First-principles data

## Cd₂SeTe in Pmc2₁
DFT-LDA results
calculated band gap: 0.34 eV